First-principles data

AM05 gives a neutral tungsten-on-hafnium antisite defect in ordered Hf₀.₅Ti₀.₅W₂ (F-43m, #216) (vs. pure elements, 24 atoms/cell) (remark: doubtful: it includes the strain energy of another functional's geometry) an energy of formation of 1.87 eV.